tetragonal HgAl2SiSb4(100) surface in No. 121 / DFT-r2SCAN / surface energy 0.62 J/m^2
rhombohedral ZnHfO3(01-15) surface in No. 167 / DFT-r2SCAN / surface energy 1.41 J/m^2
monoclinic ScGaS3(100) surface in No. 9 / DFT-r2SCAN / surface energy 0.55 J/m^2
La15Al15HfSnO48 in R3, (01-12) surface / DFT-r2SCAN (remark: may be polar) / surface energy 1.47 J/m^2
hexagonal RhSn(10-10) surface in No. 191 / DFT-r2SCAN / surface energy 1.36 J/m^2
orthorhombic V2H(112) surface in No. 21 / DFT-PBEsol / surface energy 2.58 J/m^2
HgGeSe in P21/m, (110) surface / r2SCAN+rVV10 / surface energy 0.36 J/m^2
hexagonal Ni6Si2B(11-20) surface in No. 189, no spin / DFT-r2SCAN / surface energy 2.38 J/m^2
tetragonal MgZr2N3(001) surface in No. 139 / DFT-r2SCAN / surface energy 1.15 J/m^2
monoclinic YTa2O5N(11-1) surface in No. 7 / DFT-r2SCAN / surface energy 1.62 J/m^2
rhombohedral Ti4SiN3(01-18) surface in No. 166 / DFT-r2SCAN / surface energy 1.59 J/m^2
tetragonal SrTiPd2Bi2(105) surface in No. 122 / DFT-r2SCAN (remark: may be polar) / surface energy 0.77 J/m^2
rhombohedral Zr7NbMo(10-11) surface in No. 146 / DFT-r2SCAN / surface energy 1.69 J/m^2
orthorhombic Na2PdSe2(001) surface in No. 36 / r2SCAN+rVV10 / surface energy 0.34 J/m^2
orthorhombic Cs3AsTe4(102) surface in No. 62 / r2SCAN+rVV10 / surface energy 0.30 J/m^2
orthorhombic Zn2CoMn9N12(001) surface in No. 69 / DFT-r2SCAN / surface energy 0.99 J/m^2